Calculated properties

We ran HSE06 on monoclinic SrCaAl2Si2O8F2 [#5] (-0.75% equibiaxial strain in (010)) and found that its calculated minimum direct energy gap is 7.229 eV.
When tetragonal La2ScInN4 [#123] (keeping the Y2ScInN4 lattice) is calculated with PBEsol, the electronic density of states near the Fermi level (within about 0.2 eV) is 0.272 states/eV per atom.
We ran BLYP on tetragonal MgMo2Si2 [#127] and found that its average volume per atom is 15.3 Å³ per atom.
When trigonal Zr4Ga2CN [#164] is calculated with optB88-vdW, the calculated bandgap is 0.00 eV.
We ran EAM (force field) on monoclinic AgAl7 [#10] and found that its bulk elastic modulus is 87 GPa.
When LaVO4 [I41/a] (started as C2/c) is calculated with vdW-DF2, the formation energy per atom is -3.43 eV/atom.
When rhombohedral Ag3AuSe2 [#155] (+1% [11-20] uniaxial strain) is calculated with optB86b-vdW, the electronic density of states near the Fermi level (within about 0.2 eV) is 0.067 states/eV per atom.
We ran MACE-MPA-0 (machine-learned potential) on AgAl6 [C2/m] and found that its formation energy per atom is 0.00 eV/atom.
When rhombohedral RuMn [#166] (keeping the NiMn lattice) is calculated with r2SCAN, the lowest optical phonon frequency at Γ (imaginary shown as negative) is -111.6 1/cm.
When cubic RbAu [#225] is calculated with WC, the calculated minimum direct energy gap is 2.323 eV.
When tetragonal YSi2 is calculated with PBEsol, the basal-plane resistivity due to electron-phonon scattering at 300 K is 32.98 uOhm cm, the phonon-limited electrical resistivity ρ_c at 300 K is 19.76 uOhm cm, the electron-phonon coupling constant λ is 0.721 and the electronic mean free path ℓ at 300 K is 4.943 nm. Experiment gives YSi2 (phase not stated) a resistivity of 69 μΩ cm (298 K).
We ran PBEsol on trigonal Hf2NbC3 [#164] (+0.8% [0001] uniaxial strain) and found that its calculated bandgap is 0.00 eV.